{"formula": "Cs5HF4", "sg": "I4/m", "case": "(110) surface, 20.1 Å film", "xc": "DFT (PBEsol)", "surface energy [J/m²]": 0.19}
{"formula": "Sc5Sb2P2Se", "sg": "C2/m", "xc": "r2SCAN meta-GGA", "density of states within about 0.4 eV of the Fermi level [states/eV per atom]": 0.257, "energy of mixing from Sc5Sb4Se and Sc5P4Se in the I4/m structure [meV/atom]": 51.26}
{"formula": "Hf2CuGe2", "sg": "C2/m", "case": "(010) surface, 3.8 Å film", "xc": "DFT (PBEsol)", "density of states within about 0.2 eV of the Fermi level [states/eV per atom]": 0.705}
{"formula": "tetragonal Ga2Ir4SrGe4", "sg": "I-42m, No. 121", "xc": "r2SCAN meta-GGA", "remark": "doubtful: the gap is so narrow that the bands may be crossed or inverted", "calculated smallest direct gap [eV]": 0.516}
{"formula": "orthorhombic ordered Rb0.5Li0.5Cl", "sg": "Cmcm, No. 63", "case": "(100) face, 4.1 Å thick", "xc": "HSE06 hybrid DFT", "calculated band gap [eV]": 5.90}
{"formula": "MgCdS2", "sg": "P-4m2", "case": "neutral Cd vacancy, 32-atom cell", "xc": "r²SCAN+SOC", "net spin moment of the cell [μB]": 1.994, "largest spin moment on one atom [μB]": 0.250, "largest orbital moment on one atom, in size [μB]": 0.004}
{"formula": "cubic Zn2Ti3N", "sg": "P4_132, No. 213", "case": "(001) face, 8.4 Å thick", "xc": "HSE06 hybrid DFT", "remark": "doubtful: it includes the strain energy of another functional's geometry", "surface energy [J/m²]": 2.16}
{"formula": "tetragonal Ni2Nb", "sg": "I4/mmm, No. 139", "case": "(001) face, 11.7 Å thick", "xc": "HSEsol", "calculated band gap [eV]": 0.00}
{"formula": "orthorhombic Zn2Cd3S2Te3", "sg": "Imm2, No. 44", "case": "(100) face, 8.6 Å thick", "xc": "HISS", "calculated smallest direct gap [eV]": 2.296}
{"formula": "monoclinic InBi2S4I", "sg": "C2/m, No. 12", "xc": "DFT (PBEsol)", "formation energy [eV per atom]": -0.52}
{"formula": "trigonal AlCoIr2", "sg": "P3m1, No. 156", "case": "(11-20) face, 4.1 Å thick", "xc": "PBEsol+DMFT", "largest lasting moment of a d shell in the paramagnet [μB]": 0.936, "largest instantaneous moment of a d shell [μB]": 1.625, "mass enhancement of the quasiparticles": 1.854}
{"formula": "monoclinic Zn6HgCd3S10", "sg": "Pm, No. 6", "xc": "DFT-LDA", "hole mass (harmonic mean over directions) [m_e]": 0.420}